crystal  space group  method  mean separation ⟨d⟩ between arsenic and its 4 closest neighbors [Å]  mean separation ⟨d⟩ between phosphorus and its 4 closest neighbors [Å]
Al3 As1 Ga1 P1 Sb2  Cm, No. 8  DFT-HSE06  2.514  2.441